Simulation summary

monoclinic BaSi3O7 (P21/c) by derived from the study of a defect (r2SCAN, against HSE06's band edges), and from the study of self-trapping (r2SCAN, with the carrier's self-interaction removed) => cost of replacing a hole by a proton -1.43 eV